According to WC, AlO3Ti (space group #62) (remark: doubtful: it includes the strain energy of another functional's geometry) has a ΔH_mix relative to Al2O3 (Pbcn) and Ti2O3 (Pbcn) of 61.40 meV/atom.